Calculated properties

amorphous InGaZnO4 (cooled at 270 K/ps), O atom (bonded to 2 In and 2 Zn; 2.97 Å from the defect) at an O vacancy holding two H (charge 0; as two H on metals; the missing O was bonded to 2 In and 1 Ga; nearest metals Ga at 1.8 Å, In at 2.3 Å, Zn at 2.8 Å, In at 2.9 Å and Zn at 3.5 Å) | HSE06 on r2SCAN geometries (remark: such values missed their lab check; a learned potential made the glass; includes a lasting rearrangement of the glass) | ¹⁷O QCC (C_Q) -2.02 MHz